compound	space group	case	functional	remark	¹⁷⁷Hf Fermi contact hyperfine interaction [MHz]	axial part (A∥ − A_iso)/2 of the ¹⁷⁷Hf hyperfine tensor [MHz]
monoclinic HfO2	P21/c	Ca on Hf's site next to interstitial H, charge 0, spin 1/2, about C1 symmetry, nucleus: Hf with 7 O at 2.04 to 2.24 Å, 3.45 Å from the atom with the most spin, mean of 2 alike	DD-PBE0 on HSE06 geometries	this charge is never the stable one; the isotropic part lacks core polarization	-7.85	0.41